Simulation summary

wurtzite ZnO with Al on 4.17% of the cation sites and compensating vacancies on 2.08% of the cation sites, stress-free, one quasi-random Zn45Al2O48 cell | LDA (remark: not checked against measurements) | piezoelectrically stiffened longitudinal sound velocity along the c axis 6.49 km s⁻¹
wurtzite GaN with As on 4.17% of the anion sites, stress-free, Ga48N46As2 cell | LDA (remark: not checked against measurements) | piezoelectrically stiffened longitudinal sound velocity along the c axis 7.93 km s⁻¹
calcium- and silicon-codoped wurtzite GaN, with 8.33% and 8.33% of cation sites occupied, respectively, (0001) film, 0% biaxial strain, one Ga40Ca4Si4N48 SQS | GGA-PBEsol (remark: not checked against measurements) | piezoelectrically stiffened longitudinal sound velocity along the c axis 7.70 km s⁻¹
cadmium-doped wurtzite ZnS (41.7% of cation sites), fully relaxed, single Zn28Cd20S48 SQS | LDA (remark: not checked against measurements) | piezoelectrically stiffened longitudinal sound velocity along the c axis 5.36 km s⁻¹